Relaxed structures from a DFT study of these cases:
- the reaction Ti(acnac)* + Hacnac(g) → Ti(acnac)2* + H* (on O) (acnac = 4-iminopent-2-en-2-olate) at a top Ti atom (originally bonded to 5 O) on bare anatase TiO2(101)
- a top Ti atom (originally bonded to 5 O) carrying 1 acnac (the surface has 1 H on its O atoms; acnac = 4-iminopent-2-en-2-olate) on bare anatase TiO2(101)
- a top Ti atom (originally bonded to 5 O) carrying 2 acnac (the surface has 2 H on its O atoms; acnac = 4-iminopent-2-en-2-olate) on bare anatase TiO2(101)

They can include metastable forms and reference structures, such as a clean host or a free molecule. Learned potentials proposed many of the starting structures, and made any amorphous part.

A slab (C10H18N2O130Ti64), relaxed in r2SCAN+rVV10 with the first 48 atoms held:
224
Lattice="12.7285 0 0 -3.7716 12.1569 0 0 0 32.5" pbc="T T F"
O 11.499 0.903 6
O 6.255 2.423 6
O 1.01 3.942 6
O 8.494 5.462 6
O 3.249 6.982 6
O -1.995 8.501 6
O 5.488 10.021 6
O 0.244 11.54 6
O 8.688 0.63 6.66
O 3.443 2.15 6.66
O 10.927 3.67 6.66
O 5.682 5.189 6.66
O 0.438 6.709 6.66
O 7.922 8.229 6.66
O 2.677 9.748 6.66
O -2.568 11.268 6.66
Ti 2.732 0.33 6.878
Ti 10.216 1.849 6.878
Ti 4.971 3.369 6.878
Ti -0.273 4.889 6.878
Ti 7.211 6.408 6.878
Ti 1.966 7.928 6.878
Ti 9.45 9.448 6.878
Ti 4.205 10.967 6.878
Ti 12.449 0.203 7.408
O 1.151 1.494 7.402
Ti 7.205 1.722 7.408
O 8.635 3.014 7.402
Ti 1.96 3.242 7.408
O 3.39 4.533 7.402
Ti 9.444 4.762 7.408
O -1.854 6.053 7.402
Ti 4.199 6.281 7.408
O 5.63 7.573 7.402
Ti -1.045 7.801 7.408
O 0.385 9.092 7.402
Ti 6.439 9.32 7.408
O 7.869 10.612 7.402
Ti 1.194 10.84 7.408
O 2.624 12.132 7.402
O 10.98 1.286 8.378
O 5.735 2.806 8.378
O 0.491 4.326 8.378
O 7.974 5.845 8.378
O 2.73 7.365 8.378
O -2.515 8.884 8.378
O 4.969 10.404 8.378
O -0.276 11.924 8.378
O 2.298 2.989 9.449
O 9.792 4.508 9.445
O 6.775 9.074 9.442
O -3.71 12.114 9.445
O 7.549 1.462 9.466
O 4.535 6.032 9.451
O -0.693 7.546 9.46
O 1.549 10.586 9.473
Ti 11.38 0.989 10.317
Ti 6.15 2.487 10.32
Ti 0.894 4.03 10.321
Ti 8.377 5.546 10.318
Ti 3.124 7.077 10.306
Ti -2.085 8.577 10.311
Ti 5.368 10.116 10.314
Ti 0.147 11.611 10.311
O 4.701 1.217 10.387
O -0.55 2.748 10.377
O 6.933 4.261 10.377
O 1.693 5.789 10.383
O 9.185 7.3 10.377
O 3.928 8.829 10.385
O -1.304 10.342 10.378
O 6.165 11.866 10.386
O 2.374 0.592 10.922
O 9.855 2.113 10.94
O 4.607 3.63 10.918
O 6.852 6.67 10.911
O 9.093 9.715 10.901
Ti 8.433 0.823 11.043
Ti 3.183 2.334 10.986
Ti 10.666 3.861 10.986
O -0.63 5.153 10.951
Ti 5.431 5.362 10.978
Ti 0.19 6.892 11.042
O 1.613 8.194 10.951
Ti 7.681 8.417 10.966
O 3.85 11.229 10.967
Ti -2.82 11.456 10.98
Ti 2.434 9.931 11.055
O 12.23 0.359 11.839
O 1.75 3.407 11.843
O 9.224 4.904 11.835
O 3.979 6.457 11.848
O -1.248 7.967 11.848
O 6.218 9.477 11.84
O 6.986 1.879 11.857
O 0.978 10.986 11.862
O 5.737 5.137 12.937
O 7.999 8.185 12.907
O -2.506 11.21 12.937
O 8.764 0.582 13.006
O 3.511 2.102 12.953
O 10.994 3.604 12.957
O 0.538 6.669 12.993
O 2.758 9.687 13.035
Ti 4.268 6.231 13.747
Ti 12.557 0.125 13.789
Ti 7.333 1.593 13.827
Ti 2.073 3.162 13.801
Ti 9.569 4.673 13.805
O 10.389 6.41 13.824
Ti -0.891 7.698 13.8
Ti 6.544 9.255 13.761
Ti 1.328 10.733 13.786
O 5.882 0.337 13.865
O 0.642 1.872 13.86
O 8.136 3.363 13.877
O 2.882 4.919 13.89
O 5.107 7.962 13.908
O -0.099 9.454 13.896
O 7.359 10.983 13.895
O 11.056 1.232 14.444
O 5.803 2.748 14.43
O 0.56 4.268 14.412
Ti 6.627 4.474 14.425
O 8.052 5.786 14.356
Ti 8.879 7.536 14.407
O -2.437 8.829 14.384
O -0.214 11.87 14.397
Ti 4.358 1.457 14.475
Ti -0.879 2.992 14.483
O 2.817 7.308 14.538
O 5.059 10.349 14.471
Ti -1.64 10.585 14.458
Ti 1.374 6.002 14.627
Ti 5.859 12.098 14.615
Ti 3.65 9.058 14.675
O 2.953 2.518 15.345
O 5.198 5.562 15.303
O 7.454 8.543 15.272
O -3.048 11.651 15.318
O 8.127 0.952 15.394
O 10.437 4.052 15.354
O -0.107 7.044 15.367
O 2.159 10.154 15.414
O 4.733 1.153 16.425
O -0.501 2.736 16.432
O 7.019 4.295 16.392
O 9.257 7.237 16.368
O -1.286 10.315 16.411
O 1.638 5.677 16.506
O 6.208 11.891 16.502
O 3.964 8.928 16.591
Ti 5.377 5.459 17.175
Ti 7.761 8.398 17.215
O 0.956 8.613 17.265
Ti 2.415 9.842 17.299
O 8.592 10.108 17.332
Ti -2.762 11.412 17.327
Ti 8.517 0.698 17.419
O 1.845 1.005 17.377
Ti 3.262 2.303 17.371
O 9.277 2.522 17.353
Ti 10.759 3.8 17.402
O 4.064 4.045 17.382
Ti 0.245 6.82 17.366
O 6.312 7.08 17.442
O -1.181 5.526 17.471
O 3.311 11.555 17.582
O 6.274 9.474 17.664
Ti 7.778 3.631 17.825
O 3.963 6.505 17.789
Ti 5.479 0.614 17.936
Ti 0.267 2.147 17.919
Ti 9.942 6.727 17.922
Ti -0.57 9.747 17.927
O 12.283 0.339 18.104
O 7.005 1.86 18.12
Ti 6.997 11.23 18.142
O 1.774 3.359 18.164
O 9.227 4.875 18.166
Ti 2.544 5.18 18.16
O -1.263 7.927 18.172
O 0.966 10.953 18.172
Ti 4.858 8.281 18.292
O 8.645 7.67 18.746
O 4.234 1.617 18.804
O 11.677 3.066 18.808
O 6.343 4.549 18.822
O 1.26 6.373 18.83
O -1.862 10.706 18.795
O 9.476 0.147 18.864
H 2.387 7.913 18.91
O 2.971 8.698 18.879
H 5.676 4.087 19.349
O 5.09 9.731 19.656
O 3.317 5.07 19.928
H 6.625 7.307 19.879
N 5.616 7.195 20.015
H 8.768 10.504 19.971
N 7.751 10.559 20.024
H 2.863 10.717 20.759
C 4.895 10.11 20.869
H 1.018 5.572 21.144
C 3.129 5.632 21.091
C 5.352 6.818 21.224
C 7.329 10.519 21.261
H 3.088 9.109 21.406
C 3.5 10.119 21.415
C 4.051 6.436 21.709
C 5.963 10.492 21.658
C 1.851 5.255 21.775
H 7.394 7.164 21.835
H 1.792 4.167 21.861
H 9.357 10.435 21.995
C 6.467 6.752 22.234
H 3.471 10.526 22.424
C 8.341 10.529 22.376
H 6.633 5.718 22.544
H 5.758 10.721 22.697
H 1.759 5.707 22.761
H 3.864 6.648 22.756
H 8.264 11.472 22.923
H 6.185 7.313 23.128
H 8.144 9.727 23.089

A slab (C10H18N2O130Ti64), relaxed in r2SCAN+rVV10 with the first 48 atoms held:
224
Lattice="12.7285 0 0 -3.7716 12.1569 0 0 0 32.5" pbc="T T F"
O 11.499 0.903 6
O 6.255 2.423 6
O 1.01 3.942 6
O 8.494 5.462 6
O 3.249 6.982 6
O -1.995 8.501 6
O 5.488 10.021 6
O 0.244 11.54 6
O 8.688 0.63 6.66
O 3.443 2.15 6.66
O 10.927 3.67 6.66
O 5.682 5.189 6.66
O 0.438 6.709 6.66
O 7.922 8.229 6.66
O 2.677 9.748 6.66
O -2.568 11.268 6.66
Ti 2.732 0.33 6.878
Ti 10.216 1.849 6.878
Ti 4.971 3.369 6.878
Ti -0.273 4.889 6.878
Ti 7.211 6.408 6.878
Ti 1.966 7.928 6.878
Ti 9.45 9.448 6.878
Ti 4.205 10.967 6.878
Ti 12.449 0.203 7.408
O 1.151 1.494 7.402
Ti 7.205 1.722 7.408
O 8.635 3.014 7.402
Ti 1.96 3.242 7.408
O 3.39 4.533 7.402
Ti 9.444 4.762 7.408
O -1.854 6.053 7.402
Ti 4.199 6.281 7.408
O 5.63 7.573 7.402
Ti -1.045 7.801 7.408
O 0.385 9.092 7.402
Ti 6.439 9.32 7.408
O 7.869 10.612 7.402
Ti 1.194 10.84 7.408
O 2.624 12.132 7.402
O 10.98 1.286 8.378
O 5.735 2.806 8.378
O 0.491 4.326 8.378
O 7.974 5.845 8.378
O 2.73 7.365 8.378
O -2.515 8.884 8.378
O 4.969 10.404 8.378
O -0.276 11.924 8.378
O 2.299 2.989 9.448
O 9.79 4.509 9.444
O 6.775 9.073 9.447
O -3.71 12.113 9.444
O 7.55 1.462 9.466
O 4.536 6.032 9.455
O -0.694 7.546 9.457
O 1.548 10.586 9.472
Ti 11.38 0.988 10.316
Ti 6.151 2.486 10.32
Ti 0.896 4.028 10.32
Ti 8.375 5.549 10.319
Ti 3.125 7.077 10.307
Ti -2.093 8.582 10.312
Ti 5.37 10.115 10.316
Ti 0.155 11.606 10.307
O 4.703 1.216 10.386
O -0.548 2.747 10.378
O 6.931 4.263 10.378
O 1.693 5.788 10.381
O 9.181 7.302 10.379
O 3.93 8.827 10.387
O -1.304 10.341 10.377
O 6.166 11.865 10.386
O 2.374 0.594 10.919
O 9.855 2.112 10.937
O 4.608 3.63 10.919
O -0.63 5.154 10.946
O 6.852 6.67 10.922
O 1.612 8.193 10.947
O 9.093 9.714 10.904
Ti 8.434 0.822 11.043
Ti 3.185 2.331 10.986
Ti 10.666 3.861 10.981
Ti 5.429 5.361 10.982
Ti 0.187 6.893 11.027
Ti 7.677 8.419 10.974
O 3.85 11.229 10.964
Ti -2.815 11.459 10.978
Ti 2.44 9.927 11.067
O 12.23 0.356 11.838
O 1.755 3.408 11.842
O 9.224 4.907 11.833
O -1.249 7.965 11.845
O 6.217 9.479 11.845
O 6.988 1.879 11.856
O 3.977 6.456 11.853
O 0.98 10.988 11.862
O 10.991 3.605 12.949
O 5.731 5.133 12.946
O 7.998 8.193 12.92
O -2.502 11.209 12.934
O 8.765 0.579 13.006
O 3.514 2.099 12.952
O 0.538 6.669 12.985
O 2.76 9.685 13.03
Ti 12.557 0.122 13.784
Ti 7.337 1.59 13.827
Ti 2.078 3.159 13.799
Ti 9.57 4.674 13.801
Ti 4.272 6.233 13.751
O 10.387 6.413 13.829
Ti -0.9 7.706 13.796
Ti 6.542 9.253 13.773
Ti 1.34 10.728 13.779
O 5.886 0.335 13.864
O 0.65 1.867 13.861
O 8.138 3.363 13.878
O 2.892 4.916 13.899
O 5.103 7.963 13.904
O -0.099 9.456 13.886
O 7.363 10.976 13.905
O 11.057 1.232 14.425
O 5.805 2.748 14.427
O 0.56 4.269 14.384
Ti 6.631 4.47 14.428
O 8.052 5.783 14.352
Ti 8.873 7.536 14.42
O -2.437 8.828 14.392
O -0.21 11.871 14.401
Ti 4.363 1.453 14.476
Ti -0.877 2.99 14.47
O 2.816 7.303 14.544
O 5.059 10.35 14.484
Ti -1.632 10.59 14.454
Ti 1.366 6.005 14.591
Ti 5.862 12.099 14.618
Ti 3.66 9.049 14.712
O 2.96 2.519 15.345
O 10.439 4.05 15.347
O 5.228 5.594 15.323
O 7.427 8.521 15.294
O -3.047 11.645 15.314
O 8.131 0.953 15.394
O -0.094 7.056 15.358
O 2.167 10.15 15.409
O 4.749 1.162 16.426
O -0.495 2.736 16.408
O 7.011 4.278 16.397
O 9.232 7.224 16.367
O -1.279 10.313 16.404
O 1.611 5.642 16.487
O 6.231 11.915 16.502
O 3.97 8.916 16.602
Ti 5.376 5.429 17.186
Ti 7.748 8.396 17.245
O 0.97 8.62 17.268
Ti 2.43 9.858 17.294
O 8.586 10.1 17.332
Ti -2.759 11.406 17.315
Ti 8.53 0.697 17.422
O 1.863 0.991 17.363
Ti 3.263 2.298 17.368
O 9.297 2.516 17.367
Ti 10.775 3.806 17.394
O 4.092 4.044 17.385
Ti 0.249 6.838 17.358
O -1.164 5.53 17.453
O 6.279 7.097 17.597
O 3.318 11.559 17.572
O 3.915 6.479 17.741
O 6.256 9.498 17.688
Ti 7.789 3.622 17.828
Ti 5.485 0.622 17.941
Ti 0.28 2.147 17.887
Ti 9.954 6.722 17.908
Ti -0.558 9.754 17.92
O 12.296 0.343 18.078
O 7.021 1.854 18.124
O 1.78 3.351 18.123
Ti 2.544 5.238 18.089
Ti 7.01 11.231 18.143
O 9.257 4.873 18.155
O -1.249 7.929 18.152
O 0.969 10.965 18.165
Ti 4.888 8.279 18.389
O 8.697 7.7 18.737
O 4.224 1.605 18.809
O 11.706 3.07 18.793
O 6.42 4.58 18.793
O 1.281 6.382 18.814
O -1.859 10.705 18.787
O 9.46 0.105 18.872
O 2.994 8.799 18.891
H 2.425 8.014 19.015
H 6.02 4.556 19.683
O 5.28 9.596 19.808
O 4.827 7.047 19.973
N 7.818 10.682 20.045
H 8.836 10.686 19.98
N 3.046 4.686 20.144
H 2.266 4.041 20.264
H 7.449 7.199 20.425
C 5.515 6.429 20.853
C 5.047 10.034 20.995
H 2.945 10.345 20.962
C 3.885 4.498 21.13
C 6.812 7.027 21.297
C 7.417 10.744 21.287
C 5.087 5.218 21.395
H 3.893 2.423 21.589
H 3.426 8.788 21.589
C 3.687 9.848 21.59
H 6.625 8.005 21.748
C 6.064 10.632 21.715
H 7.331 6.391 22.012
H -3.279 10.977 21.974
C 3.593 3.356 22.075
H 5.688 4.832 22.208
H 2.523 3.293 22.277
C 8.438 10.935 22.377
H 3.64 10.244 22.602
H 5.851 10.914 22.738
H 8.233 11.869 22.907
H 4.127 3.446 23.019
H 8.375 10.13 23.111

A slab (C10H18N2O130Ti64), relaxed in r2SCAN+rVV10 with the first 48 atoms held:
224
Lattice="12.7285 0 0 -3.7716 12.1569 0 0 0 32.5" pbc="T T F"
O 11.499 0.903 6
O 6.255 2.423 6
O 1.01 3.942 6
O 8.494 5.462 6
O 3.249 6.982 6
O -1.995 8.501 6
O 5.488 10.021 6
O 0.244 11.54 6
O 8.688 0.63 6.66
O 3.443 2.15 6.66
O 10.927 3.67 6.66
O 5.682 5.189 6.66
O 0.438 6.709 6.66
O 7.922 8.229 6.66
O 2.677 9.748 6.66
O -2.568 11.268 6.66
Ti 2.732 0.33 6.878
Ti 10.216 1.849 6.878
Ti 4.971 3.369 6.878
Ti -0.273 4.889 6.878
Ti 7.211 6.408 6.878
Ti 1.966 7.928 6.878
Ti 9.45 9.448 6.878
Ti 4.205 10.967 6.878
Ti 12.449 0.203 7.408
O 1.151 1.494 7.402
Ti 7.205 1.722 7.408
O 8.635 3.014 7.402
Ti 1.96 3.242 7.408
O 3.39 4.533 7.402
Ti 9.444 4.762 7.408
O -1.854 6.053 7.402
Ti 4.199 6.281 7.408
O 5.63 7.573 7.402
Ti -1.045 7.801 7.408
O 0.385 9.092 7.402
Ti 6.439 9.32 7.408
O 7.869 10.612 7.402
Ti 1.194 10.84 7.408
O 2.624 12.132 7.402
O 10.98 1.286 8.378
O 5.735 2.806 8.378
O 0.491 4.326 8.378
O 7.974 5.845 8.378
O 2.73 7.365 8.378
O -2.515 8.884 8.378
O 4.969 10.404 8.378
O -0.276 11.924 8.378
O 9.79 4.507 9.444
O 4.536 6.03 9.45
O 6.776 9.072 9.444
O -3.709 12.11 9.449
O 7.552 1.467 9.458
O 2.297 2.989 9.451
O -0.692 7.551 9.469
O 1.543 10.582 9.467
Ti 11.386 0.988 10.323
Ti 6.146 2.496 10.317
Ti 0.889 4.041 10.305
Ti 8.373 5.546 10.318
Ti 3.129 7.074 10.317
Ti -2.071 8.565 10.312
Ti 5.361 10.115 10.303
Ti 0.145 11.602 10.318
O 4.695 1.22 10.38
O -0.546 2.749 10.376
O 6.937 4.258 10.381
O 1.694 5.788 10.388
O 9.181 7.303 10.374
O 3.932 8.827 10.385
O -1.305 10.337 10.386
O 6.17 11.864 10.382
O 2.372 0.589 10.928
O 9.859 2.114 10.946
O 4.609 3.629 10.921
O -0.63 5.155 10.935
O 6.852 6.669 10.915
O 9.089 9.715 10.911
O 3.849 11.23 10.942
Ti 8.435 0.82 11.021
Ti 3.189 2.322 10.981
Ti 10.669 3.863 10.982
Ti 5.424 5.37 10.981
O 1.614 8.192 10.959
Ti 7.689 8.418 10.965
Ti 2.427 9.935 11.05
Ti -2.825 11.45 10.985
Ti 0.198 6.89 11.081
O 12.24 0.363 11.844
O 6.983 1.865 11.847
O 1.745 3.418 11.844
O 9.234 4.917 11.834
O 3.985 6.448 11.848
O 6.219 9.485 11.84
O -1.263 7.955 11.862
O 0.983 10.993 11.858
O 11.018 3.631 12.95
O 5.741 5.134 12.938
O 7.992 8.179 12.921
O 8.759 0.56 12.984
O 3.501 2.1 12.952
O 0.524 6.653 13.006
O 2.768 9.699 13.011
O -2.507 11.203 12.955
Ti 2.049 3.208 13.746
Ti 6.52 9.268 13.733
Ti 12.574 0.122 13.806
Ti 7.339 1.611 13.807
O 8.13 3.367 13.837
Ti 9.553 4.659 13.799
Ti 4.302 6.217 13.783
Ti -0.859 7.673 13.81
Ti 1.336 10.704 13.817
O 5.891 0.328 13.886
O 0.651 1.879 13.865
O 2.888 4.916 13.904
O 10.391 6.407 13.868
O 5.129 7.951 13.903
O -0.112 9.448 13.873
O 7.369 10.986 13.886
O 11.057 1.236 14.398
Ti 4.379 1.428 14.442
O 5.804 2.737 14.409
Ti 6.608 4.485 14.443
O 8.047 5.781 14.364
Ti 8.893 7.533 14.404
O -2.44 8.823 14.418
O -0.212 11.86 14.398
Ti -0.878 2.993 14.474
O 0.574 4.275 14.485
O 2.82 7.314 14.469
O 5.059 10.349 14.482
Ti -1.642 10.57 14.472
Ti 5.865 12.109 14.573
Ti 1.424 6.008 14.746
Ti 3.626 9.051 14.651
O 2.952 2.55 15.336
O 10.402 3.998 15.34
O 5.197 5.531 15.327
O 7.452 8.6 15.29
O 8.188 1.008 15.363
O -0.055 7.089 15.403
O 2.139 10.085 15.396
O -3.037 11.648 15.353
O 4.693 1.163 16.412
O -0.547 2.665 16.415
O 7.013 4.223 16.38
O 9.186 7.216 16.38
O -1.246 10.288 16.425
O 3.948 8.798 16.537
O 6.26 11.912 16.484
O 1.776 5.818 16.569
Ti 7.659 8.426 17.147
Ti 3.188 2.434 17.199
Ti 5.494 5.368 17.291
O -1.231 5.539 17.286
Ti 8.545 0.75 17.386
O 9.319 2.504 17.43
Ti 10.742 3.754 17.381
Ti 0.306 6.764 17.404
O 6.412 7.043 17.398
Ti 2.531 9.803 17.405
O 8.586 10.102 17.382
Ti -2.726 11.399 17.381
O 3.282 11.632 17.354
O 1.9 0.976 17.452
O 4.062 4.051 17.506
O 1.089 8.544 17.545
Ti 5.538 0.542 17.827
Ti 10.026 6.642 17.816
O 6.23 9.51 17.813
Ti 0.274 2.144 17.899
Ti 7.709 3.664 17.901
Ti -0.518 9.707 17.926
O 1.743 3.376 18.008
O 4.073 6.459 17.959
O 7.002 1.841 18.123
O -1.263 7.898 18.136
Ti 6.995 11.237 18.091
O 12.317 0.331 18.16
O 9.259 4.896 18.163
O 0.986 10.994 18.156
Ti 4.793 8.236 18.262
Ti 2.601 5.26 18.57
O 9.4 0.067 18.833
O 11.725 3.106 18.793
O 6.416 4.578 18.765
O 8.736 7.755 18.816
O -1.808 10.638 18.816
O 4.33 1.733 18.883
O 0.929 5.937 18.881
O 3.443 9.273 18.893
H 4.837 2.508 19.175
H 9.052 8.503 19.34
H 2.95 3.04 19.978
O 5.656 8.092 19.956
O 2.986 6.568 20.079
N 2.879 4.025 20.212
N 7.543 10.766 20.164
H 7.913 11.699 20.339
H 6.567 5.727 20.622
C 6.47 7.817 20.916
C 7.732 10.05 21.24
C 2.769 6.614 21.33
C 6.365 6.419 21.443
C 2.716 4.203 21.51
H 2.001 8.583 21.462
C 7.363 8.694 21.498
H 3.724 8.474 21.709
H 5.342 6.22 21.77
C 2.777 7.981 21.938
H 3.244 2.171 21.978
C 2.589 5.467 22.094
H 8.7 11.733 22.201
H 7.054 6.235 22.265
H 1.599 2.636 22.414
C 2.636 2.982 22.382
H 7.853 8.285 22.373
C 8.495 10.679 22.385
H 9.448 10.162 22.516
H 2.618 7.951 23.015
H 2.44 5.548 23.16
H 7.942 10.58 23.32
H 2.949 3.195 23.403

A slab (C10H18N2O130Ti64), relaxed in r2SCAN+rVV10 with the first 48 atoms held:
224
Lattice="12.7285 0 0 -3.7716 12.1569 0 0 0 32.5" pbc="T T F"
O 11.499 0.903 6
O 6.255 2.423 6
O 1.01 3.942 6
O 8.494 5.462 6
O 3.249 6.982 6
O -1.995 8.501 6
O 5.488 10.021 6
O 0.244 11.54 6
O 8.688 0.63 6.66
O 3.443 2.15 6.66
O 10.927 3.67 6.66
O 5.682 5.189 6.66
O 0.438 6.709 6.66
O 7.922 8.229 6.66
O 2.677 9.748 6.66
O -2.568 11.268 6.66
Ti 2.732 0.33 6.878
Ti 10.216 1.849 6.878
Ti 4.971 3.369 6.878
Ti -0.273 4.889 6.878
Ti 7.211 6.408 6.878
Ti 1.966 7.928 6.878
Ti 9.45 9.448 6.878
Ti 4.205 10.967 6.878
Ti 12.449 0.203 7.408
O 1.151 1.494 7.402
Ti 7.205 1.722 7.408
O 8.635 3.014 7.402
Ti 1.96 3.242 7.408
O 3.39 4.533 7.402
Ti 9.444 4.762 7.408
O -1.854 6.053 7.402
Ti 4.199 6.281 7.408
O 5.63 7.573 7.402
Ti -1.045 7.801 7.408
O 0.385 9.092 7.402
Ti 6.439 9.32 7.408
O 7.869 10.612 7.402
Ti 1.194 10.84 7.408
O 2.624 12.132 7.402
O 10.98 1.286 8.378
O 5.735 2.806 8.378
O 0.491 4.326 8.378
O 7.974 5.845 8.378
O 2.73 7.365 8.378
O -2.515 8.884 8.378
O 4.969 10.404 8.378
O -0.276 11.924 8.378
O 2.304 2.992 9.445
O 4.54 6.029 9.445
O -0.702 7.548 9.448
O -3.71 12.11 9.448
O 7.554 1.462 9.463
O 9.787 4.506 9.451
O 6.78 9.071 9.451
O 1.543 10.585 9.461
Ti 11.38 0.988 10.319
Ti 6.157 2.493 10.323
Ti 0.895 4.024 10.321
Ti 8.38 5.547 10.323
Ti 3.131 7.066 10.319
Ti -2.113 8.592 10.323
Ti 5.372 10.109 10.322
Ti 0.149 11.618 10.303
O 4.707 1.222 10.38
O -0.55 2.746 10.379
O 6.943 4.259 10.381
O 1.69 5.784 10.38
O 9.176 7.305 10.379
O 3.931 8.823 10.386
O -1.309 10.345 10.378
O 6.173 11.86 10.386
O 2.375 0.598 10.917
O 9.857 2.11 10.94
O 4.616 3.63 10.922
O -0.634 5.151 10.935
O 6.852 6.672 10.92
O 1.607 8.189 10.939
O 9.092 9.713 10.924
Ti 8.435 0.816 11.028
Ti 3.188 2.339 10.98
Ti 10.666 3.861 10.99
Ti 5.425 5.37 10.974
Ti 0.173 6.899 10.982
Ti 7.665 8.418 10.983
Ti 2.434 9.925 11.04
O 3.852 11.228 10.951
Ti -2.813 11.465 10.979
O 12.235 0.36 11.846
O 1.75 3.391 11.839
O 9.238 4.924 11.848
O 3.993 6.436 11.841
O -1.257 7.96 11.843
O 0.983 11.009 11.846
O 7.006 1.872 11.857
O 6.223 9.474 11.851
O 3.526 2.095 12.949
O 5.769 5.132 12.936
O 7.997 8.17 12.948
O -2.489 11.213 12.937
O 8.787 0.557 13.003
O 10.998 3.597 12.959
O 0.507 6.651 12.951
O 2.746 9.691 12.991
Ti 12.564 0.109 13.791
Ti 7.372 1.601 13.828
Ti 2.093 3.137 13.805
Ti 9.574 4.668 13.819
Ti 4.324 6.177 13.791
Ti -0.915 7.721 13.813
Ti 6.555 9.237 13.802
Ti 1.352 10.747 13.76
O 5.921 0.335 13.875
O 0.658 1.852 13.869
O 8.16 3.365 13.873
O 2.897 4.89 13.854
O 10.393 6.417 13.876
O 5.135 7.929 13.898
O -0.097 9.463 13.855
O 7.377 10.972 13.886
O 5.827 2.74 14.395
O 0.57 4.262 14.384
Ti 6.621 4.48 14.449
O 8.064 5.782 14.414
O 2.811 7.282 14.42
O -2.425 8.83 14.399
Ti -1.604 10.595 14.443
O -0.194 11.881 14.392
O 11.075 1.213 14.473
Ti 4.388 1.464 14.47
Ti -0.865 2.981 14.477
Ti 1.367 6.013 14.455
Ti 8.864 7.543 14.457
O 5.062 10.331 14.474
Ti 3.654 9.006 14.626
Ti 5.868 12.08 14.597
O 2.984 2.512 15.349
O 5.205 5.505 15.328
O 7.451 8.586 15.342
O -3.029 11.617 15.328
O 8.216 0.976 15.394
O 10.456 4.028 15.359
O -0.015 7.09 15.358
O 2.149 10.161 15.382
O 4.804 1.177 16.421
O -0.432 2.743 16.414
O 7.022 4.169 16.395
O 1.723 5.664 16.398
O 9.267 7.276 16.405
O -1.213 10.297 16.392
O 3.87 8.757 16.461
O 6.256 11.771 16.533
Ti 2.59 9.841 17.204
Ti 5.617 5.335 17.327
O 6.532 6.924 17.315
Ti 7.716 8.287 17.329
Ti -2.722 11.37 17.302
Ti 8.611 0.699 17.435
O 1.9 0.959 17.377
Ti 3.354 2.241 17.394
O 9.39 2.475 17.413
Ti 10.798 3.781 17.401
O 4.122 3.994 17.449
O -1.117 5.538 17.414
Ti 0.314 6.829 17.388
O 8.541 10.116 17.36
H 3.954 7.275 17.515
O 1.154 8.562 17.473
O 3.391 11.566 17.453
Ti 5.564 0.581 17.916
Ti 0.328 2.144 17.894
Ti 7.784 3.616 17.898
Ti 2.516 5.104 17.865
Ti 10.032 6.71 17.893
Ti -0.452 9.766 17.903
O 4.03 6.402 17.967
O 12.343 0.352 18.083
O 9.317 4.875 18.144
O -1.157 7.916 18.133
O 1.04 10.967 18.127
Ti 7.107 11.254 18.142
O 7.094 1.807 18.17
O 1.845 3.32 18.182
O 6.315 9.394 18.413
O 4.29 1.532 18.811
O 11.763 3.069 18.801
O 6.519 4.58 18.775
O 1.302 6.121 18.793
O 8.772 7.675 18.792
O -1.798 10.646 18.77
O 9.509 0.077 18.896
O 3.423 9.269 19.015
H 2.819 8.674 19.484
Ti 5.185 8.974 19.818
H 9.032 10.45 19.885
H 7.442 7.729 20.106
N 8.102 10.812 20.107
H 8.34 5.74 20.528
N 6.491 7.567 20.455
O 3.959 7.793 20.891
O 5.38 10.336 20.979
H 1.987 6.056 21.138
C 6.396 6.422 21.1
H 7.578 0.315 21.259
C 8.078 11.365 21.274
C 7.65 5.645 21.365
H 7.428 4.593 21.533
C 4.002 6.637 21.457
C 5.175 5.924 21.584
H -2.535 11.106 21.565
C 5.618 11.463 21.62
C 6.873 11.934 21.825
C 2.696 6.121 21.968
H 5.158 4.956 22.062
C -3.404 11.484 22.101
C 4.393 12.145 22.124
H 8.135 6.044 22.261
H 0.537 0.378 22.352
H 2.801 5.146 22.439
H 10.754 0.624 22.491
H 8.412 0.858 22.73
H 2.281 6.83 22.688
H 3.774 11.454 22.699
H 9.209 10.949 23.047
